DFT results

Al2GaInN3As (Cm) / DFT-LDA / formation energy: -0.83 eV/atom
B2NP (P-4m2), under 4 GPa / GFN1-xTB (tight binding) / lowest q = 0 optical phonon frequency ν_opt (minus sign if imaginary): 387.4 cm⁻¹